{"compound": "Eu3Cu2Zn2P4", "space_group": "P-3m1, #164", "system": "neutral P-on-Cu antisite defect, simulation box of 33 atoms", "method": "HSE06", "density of states within about 0.4 eV of the Fermi level [states/eV per atom]": 0.098, "spin polarisation near the Fermi level [%]": 64.48, "net spin moment of the cell [μB]": 63, "largest spin moment on one atom [μB]": 6.906}
{"compound": "BaBiBO4", "space_group": "C2/m", "system": "(001) surface, 12.8 Å film", "method": "r2SCAN+D3(BJ)-ATM", "electron affinity [eV]": 1.64}